Q: What does r2SCAN with HSE06's shift give for non-crystalline Si–B–C (10 at.% Si, 40 at.% B and 50 at.% C, ρ = 2.527 g/cm³) (remark: a learned potential made the glass; this method failed a lab check: refractive index)?
A: The refractive index at 633 nm is 3.095.

Q: What does r2SCAN with HSE06's shift give for non-crystalline Si0.94La0.06OxNy (N/(N+O) = 0.35) (remark: a learned potential made the glass)?
A: The refractive index at 633 nm is 1.690.